Simulation summary

At the HSE06+D3 level, γ′-Fe₄N shows a spin magnetic moment of Fe of 3.23 μB. Experiment gives Fe4N (Pm-3m) an ordered moment of 2 μB (for Fe, face-centre site next to N, approximate).